Calculated properties

Formula	Space group	Theory	Volume [Å³ per atom]
Sc3RuPt2	C2/m	PET-OMAD-S (machine-learned potential)	17